DFT results

| Formula | Symmetry | System | Functional | Calculated minimum direct energy gap [eV] |
|---|---|---|---|---|
| triclinic C6H2B2Cl2O4 | P-1 | 6 GPa | rVV10 | 3.239 |